Calculated properties

With GLLB-SC, we obtain for PbMgS<sub>2</sub> in #156 (at 4 gigapascals) an electron effective mass m* of 0.58 mₑ. With HSE06+D3(BJ), we obtain for C<sub>10</sub>H<sub>8</sub>BrN<sub>3</sub>O<sub>2</sub> in #11 (remark: doubtful) an electron effective mass m* of 8.05 mₑ. Calculations on alpha-quartz GeO2 in P3121 with PBEsol+D3(BJ) yield an electron effective mass m* of 0.39 mₑ. With TASK, we obtain for KGeO2H in Cmcm an electron effective mass m* of 2.03 mₑ. Calculations on Cu3Sc3SiSe8 in P-4 with r2SCAN yield an electron effective mass m* of 0.65 mₑ. Calculations on Na<sub>2</sub>AlBSe<sub>4</sub> in #82 with HSE06 yield an electron effective mass m* of 0.23 mₑ. With vdW-DF, we obtain for Cs<sub>3</sub>NbO<sub>4</sub> in #44 an electron effective mass m* of 0.53 mₑ. Calculations on C<sub>6</sub>H<sub>14</sub>N<sub>2</sub>O<sub>10</sub> in #2 with r²SCAN+D4 yield an electron effective mass m* of 4.93 mₑ. Calculations on K2CaPbBr6 in Fm-3m with vdW-DF-cx yield an electron effective mass m* of 0.43 mₑ. Calculations on ZrTi<sub>2</sub>GeO<sub>8</sub> in #8 with r2SCAN yield an electron effective mass m* of 1.20 mₑ. With PBEsol, we obtain for MgLa<sub>2</sub>HfO<sub>6</sub> in #146 an electron effective mass m* of 2.20 mₑ. With r2SCAN, we obtain for HgBe<sub>2</sub>Zn<sub>2</sub>STe<sub>4</sub> in #1 an electron effective mass m* of 0.17 mₑ. Calculations on ullmannite-type IrBiSe (+1.6% strain applied along the [111] axis) with r2SCAN yield an electron effective mass m* of 0.42 mₑ. Calculations on CH<sub>2</sub>ClI in #33 (at 4 gigapascals) with HSE06+D3(BJ) yield an electron effective mass m* of 1.07 mₑ. With HSE06, we obtain for MgWO<sub>4</sub> in #88 an electron effective mass m* of 1.21 mₑ. With r²SCAN+D3(BJ), we obtain for C<sub>8</sub>H<sub>4</sub>N<sub>2</sub>S<sub>2</sub> in #14 (remark: doubtful) an electron effective mass m* of 3.68 mₑ. Calculations on NaMg2AlSeS3 in Cm (+1% biaxial strain in the (010) plane) with PBEsol yield an electron effective mass m* of 0.25 mₑ. With r²SCAN+D3(BJ), we obtain for NbI<sub>5</sub> in #2 (at 8 gigapascals) (remark: doubtful) an electron effective mass m* of 1.23 mₑ. Calculations on Cs<sub>2</sub>InH<sub>5</sub> in #123 with HSE06 yield an electron effective mass m* of 0.42 mₑ. Calculations on C<sub>16</sub>F<sub>8</sub>I<sub>2</sub> in #14 with LDA yield an electron effective mass m* of 2.54 mₑ. With WC, we obtain for KVSe<sub>2</sub> in #194 an electron effective mass m* of 1.02 mₑ. Calculations on Cs2Te3 in Cmc21 (+1% uniaxial strain along [100]) with AM05 yield an electron effective mass m* of 0.46 mₑ. Calculations on Ge3STe2 in Cm with r2SCAN yield an electron effective mass m* of 0.21 mₑ. With PBEsol, we obtain for ordered Zn<sub>0.25</sub>Cd<sub>0.75</sub>S<sub>0.875</sub>Se<sub>0.125</sub> in #156 an electron effective mass m* of 0.12 mₑ. With WC, we obtain for SnSiGeO<sub>6</sub> in #1 (+1.6% biaxial strain parallel to (010)) an electron effective mass m* of 0.49 mₑ. Calculations on CdCr<sub>2</sub>TiO<sub>6</sub> in #146 with HSE06 (remark: doubtful) yield an electron effective mass m* of 3.41 mₑ. With LDA, we obtain for SbGaBr<sub>6</sub> in #148 an electron effective mass m* of 1.13 mₑ. With LDA, we obtain for Na<sub>2</sub>InBiCl<sub>6</sub> in #146 an electron effective mass m* of 1.49 mₑ. With r2SCAN, we obtain for C<sub>7</sub>H<sub>11</sub>NO<sub>5</sub> in #2 (+1% strain applied along the [010] axis) (remark: doubtful) an electron effective mass m* of 6.81 mₑ. With rVV10, we obtain for C<sub>4</sub>H<sub>7</sub>I<sub>2</sub>NS<sub>2</sub> in #9 (at 5 gigapascals) (remark: doubtful) an electron effective mass m* of 4.43 mₑ. With PBEsol, we obtain for ordered K<sub>0.25</sub>Cs<sub>0.75</sub>I in #65 an electron effective mass m* of 0.34 mₑ. Calculations on Ga<sub>2</sub>Se<sub>2</sub>S in #160 with sX-LDA (remark: doubtful: the cells may differ in a second way, such as a distortion that only some of them made, so their differences needn't come from the stated change) yield an electron effective mass m* of 0.13 mₑ.